Computed values

PBE+U predicts that Fe₈NiCa₄O₁₇ (P1, No. 1) has a volume per atom of 12.0 Å3/atom.
SevenNet-l3i5 (machine-learned potential) predicts that ordered Cs₀.₈K₀.₂F (C2/m, No. 12) has a volume per atom of 27.0 Å3/atom.
rev-vdW-DF2 predicts that TiMnSe₂Br₂ (Pmm2, No. 25) has a volume per atom of 23.7 Å3/atom.
PBE gives LiMn (Pm3̄m, No. 221) a volume per atom of 14.6 Å3/atom.
SevenNet-l3i5 (machine-learned potential) predicts that ordered Mn₃Sn₀.₅Ge₀.₅ (P4/mmm, No. 123) (+0.5% uniaxial strain parallel to [100]) (remark: not the ground state) has a volume per atom of 13.6 Å3/atom.
PBEsol predicts that TiC3O8 (C2) has a volume per atom of 8.8 Å3/atom.
r2SCAN gives TiHfPb₂O₆ (P4/mmm, No. 123) a volume per atom of 13.2 Å3/atom.
SevenNet-l3i5 (machine-learned potential) predicts that Li2NbTaO6 (R-3) (R-3 order with 100% unlike pairs) has a volume per atom of 11.7 Å3/atom.